DFT results

We ran G0W0 with spin-orbit coupling on AgBaTeF [R-3m, #166] and found that its computed band gap is 2.15 eV.

When Sc2BiO3Cl3 [P31m, #157] is calculated with r²SCAN+rVV10, the computed band gap is 3.72 eV.

We ran DFT-r2SCAN on ordered Sn0.5Ge1.5S3 [P21, #4] and found that its computed band gap is 2.08 eV.

We ran DFT-HSE06 on GaIn5TlO9F3 [P1, #1] and found that its computed band gap is 2.56 eV.

When the scandium carbide Sc4C3 [I-43d, #220] is calculated with r²SCAN+rVV10, the computed band gap is 0.53 eV.

We ran r²SCAN+rVV10 on Ta11Pd20Hg8 intermetallic [Cm, #8] and found that its computed band gap is 0.00 eV.

We ran GW (G0W0@r²SCAN) on the thallium calcium oxide Tl2CaO2 [R-3m, #166] (start: r²SCAN) and found that its computed band gap is 2.71 eV.

We ran DFT-r2SCAN on Y2HfN3 [C2/m] and found that its computed band gap is 0.00 eV.